Computed values

Q: What does optB88-vdW give for ordered MoSSe0.5Te0.5 in No. 156?
A: The formation enthalpy is -0.50 eV/atom.

Q: What does r2SCAN give for Ca3AsBrCl2 in No. 123 (at the lattice parameters of Ca3SbBrCl2)?
A: The nearest-neighbor distance averaged over all atoms is 2.973 angstrom and the ⟨dNN⟩ (As site, 6-fold coordination) is 3.001 angstrom.

Task: estimate the r2SCAN result for In4Ga2P3Bi3 in No. 25 (remark: without LO-TO splitting).
Answer: ω_max(Γ) 306 cm-1

Task: estimate the PBEsol result for Al2RuGa3 in No. 166 (at the lattice parameters of Mg2RuGa3).
Answer: nearest-neighbor distance averaged over all atoms 2.678 angstrom and ⟨dNN⟩ (Al site, 16-fold coordination) 3.066 angstrom